Computed values

gas-phase reaction Ni(CO)3(PH3) → Ni(CO)3 + PH3 | ωB97M-V//PBE0-D3(BJ) (remark: this method missed its lab check) | bond dissociation energy at 298 K (as an enthalpy): 83.6 kJ/mol | Gibbs free energy of reaction at 298 K and 1 bar: 41 kJ/mol | Gibbs free energy of reaction at 500 K and 1 bar: 10 kJ/mol | Gibbs free energy of reaction at 700 K and 1 bar: -20 kJ/mol